First-principles data

compound  system  method  minimum Zn-Mo distance [Å]  Bader charge of the Zn solute [e]  increase in normal expansion over the pure, solute-free grain boundary [Å]
Zn solute at the bcc Mo Σ13 (431)[-111] STGB  substituting for Mo, 0.99 solute atoms per nm²  DFT (r2SCAN)  2.52  -0.40  -0.03